Simulation summary

[r2SCAN+rVV10 on rescaled rev-vdW-DF2 geometries] inward diffusion of H at the Al-terminated Al3Ti(110) surface, 1.4 H atoms/nm², from its most stable site up to 2.15 Å deep to that 2.15 to 4.3 Å deep (remark: not checked against measurements): overall barrier (without zero-point energy) = 0.20 eV
[HSE06 hybrid DFT] interstitial-type O defect near the boundary of a SiO₂ layer on Si₃N₄, 0.5 Å from interface 1 in a-Si₃N₄, bonded to 2 Si for q = +1 and to 2 Si for q = -2 (remark: one site in one model; the defect moves or rebonds away from this site; its depth differs with its charge; this method missed its lab check): isotropic N-14 hyperfine coupling of the atom with the most spin (charge state -1) = 29.2 MHz
[rev-vdW-DF2] reaction Ir(EtCp)(cod)* → Ir(cyclo[CCH2CH2CHCHCH2CH2CH])(EtCp)* + H* on Ir(111) precovered with 5.0 O per nm², 1.61 nm² cell, cod: 1,5-cyclooctadiene (remark: the barrier may be too high, as the path starts above the reactants' lowest state): C-H distance in the transition state (breaking bond) = 1.81 Å, magnitude of the transition state's imaginary frequency (rigid slab) = 614 cm-1, net Bader charge on the adsorbate in the transition state = 0.37 e, zero-point correction to the forward barrier = -0.23 eV
[HSE06 on r2SCAN geometries (VASP)] InP (F4̄3m), beryllium on an indium site at a coherent twin boundary (CTB) on (111), rotation-type twin, total supercell charge -1 (remark: not checked against measurements; uncertain by about 0.005 eV from the potential step across the fault): segregation energy (on the site nearest the fault plane, negative if bound, from the side of the polar fault on which the guest's energy is lower) = 0.033 eV, segregation energy (on the lowest site near the fault, negative if bound, from the side of the polar fault on which the guest's energy is lower) = 0.001 eV